First-principles data

r2SCAN+U gives monoclinic Fe1 Li3 O5 Pd1 (C2/m) a D$_{calc}$ of 4.78 g/cc and a formation energy with respect to competing phases of 51 meV/atom. PBE predicts that monoclinic Cr1 Fe5 N2 (C2) has a D$_{calc}$ of 7.35 g/cc, a formation energy with respect to competing phases of 72 meV/atom, a cohesive energy of the solid of 4.99 eV atom⁻¹ and a Fermi-level density of states of 0.72 per eV per atom.